When Pd5ZnV2 (I4/mmm) is calculated with PBEsol+DMFT, the maximum dynamically screened moment of a d shell in the paramagnetic state is 2.558 μ_B and the max. instantaneous d moment is 2.920 μ_B.
We ran PBEsol+DMFT on CuMnAs (P4/nmm) (-1% biaxial strain in the (001) plane) (remark: not the ground state) and found that its maximum dynamically screened moment of a d shell in the paramagnetic state is 2.809 μ_B and its max. instantaneous d moment is 3.130 μ_B.
When NbGe2 (P6222) is calculated with PBEsol+DMFT, the maximum dynamically screened moment of a d shell in the paramagnetic state is 0.100 μ_B, the max. instantaneous d moment is 1.727 μ_B and the quasiparticle mass enhancement is 1.076.
We ran PBEsol+DMFT on InFe (P4/mmm) and found that its maximum dynamically screened moment of a d shell in the paramagnetic state is 1.538 μ_B, its max. instantaneous d moment is 2.169 μ_B and its quasiparticle mass enhancement is 3.216.